| crystal | symmetry | system | theory | remark | result | observed |
|---|---|---|---|---|---|---|
| tetragonal SrAu2Zn9 | I4_1/amd, No. 141 | - | r2SCAN | - | calculated band-gap energy 0.00 eV | - |
| tetragonal Mg2NiScPO3 | P4/nmm, No. 129 | - | r2SCAN | - | calculated band-gap energy 0.00 eV | - |
| rhombohedral InGaAsP | R3m, No. 160 | - | r2SCAN | - | bulk modulus 70 GPa | - |
| orthorhombic Ce3Rh4Si4 (105) surface | Immm, No. 71 | - | r2SCAN | perhaps lowered by a distortion | surface energy σ 1.46 J/m2 | - |
| monoclinic Ba2LaRuO6 | C2/m, No. 12 | - | HSE06 | - | calculated direct band gap 2.55 eV; calculated fundamental gap including spin–orbit effects 2.41 eV | - |
| Ag3SnTe3 | P21/c | - | r2SCAN | - | total magnetic moment per atom 0.00 μB per atom | - |
| β-TaON | P21/c | interstitial Co | r2SCAN, against HSE06's band edges | - | donor CTL below the CB minimum 0.79 eV; defect acceptor level above the valence band edge 2.96 eV; depth of the deepest CTL from the closest band edge 1.56 eV | - |
| orthorhombic TiNb2B4 | Immm, No. 71 | - | PBEsol | - | calculated band-gap energy 0.00 eV | - |
| cubic Bi2Mn2O7 | Fd-3m, No. 227 | - | r2SCAN | - | formation energy from the elements -1.65 eV per atom | - |
| Nb2BN | Cmcm | - | r2SCAN | - | volume 11.0 Å3/atom | - |
| CdIBr | R3m | - | r2SCAN+rVV10 | - | bulk modulus 20 GPa | - |
| tetragonal Ca16Al24Cr3TaO64 | I-4, No. 82 | - | r2SCAN | - | formation energy from the elements -3.13 eV per atom | - |
| hexagonal ScCuGe | P6_3mc, No. 186 | - | r2SCAN | - | total magnetic moment per atom 0.00 μB per atom | - |
| monoclinic RbNaTiO3 | C2/c, No. 15 | - | the study of doping limits (r2SCAN, against HSE06's band edges) | - | upper limit of the Fermi level under n-type doping, measured down from the CBM 0.12 eV | - |
| monoclinic Ag2SnTe3 | Cc, No. 9 | - | r2SCAN | - | crystal density 5.91 g/cm3; ΔE vs. competing phases -3 meV/atom; E_coh 2.80 eV per atom | - |
| orthorhombic ordered Sc0.5Al0.5N | Pmc2_1, No. 26 | start: r²SCAN | GW (G0W0@r2SCAN) | - | calculated band-gap energy 4.53 eV | - |
| hexagonal HfOsSi | P-62m, No. 189 | - | r2SCAN | - | formation energy from the elements -0.89 eV per atom | - |
| Mg6GeO8 | Fm-3m | - | HSE06 | - | calculated band-gap energy 6.18 eV | - |
| cubic IrSbTe | P2_13, No. 198 | - | HSE06 | - | calculated direct band gap 1.61 eV; calculated fundamental gap including spin–orbit effects 1.19 eV | - |
| orthorhombic AgCd2InS4 | Pmn2_1, No. 31 | - | r2SCAN | - | bulk modulus 59 GPa | - |
| triclinic TcZn15Sn16Sb16P16 | P1, No. 1 | - | r2SCAN+rVV10 | - | crystal density 5.35 g/cm3; ΔE vs. competing phases 63 meV/atom; E_coh 3.07 eV per atom; density of states at the Fermi energy 0.00 per eV per atom | - |
| cubic ZrRh (221) surface | Pm-3m, No. 221 | - | r2SCAN | - | WF 3.51 eV | - |
| rhombohedral ordered Sr0.8Ca0.2O | R-3m, No. 166 | - | HSE06 | - | calculated band-gap energy 4.83 eV | - |
| LN-type zinc metastannate | - | - | r2SCAN+rVV10 | - | calculated direct band gap 2.02 eV | band gap 3.4 eV |